First-principles data

## Cd4MgSeTe4 (I-4m2)
r2SCAN results
min. optical phonon freq. at Γ (imag. as negative): 30.24 1/cm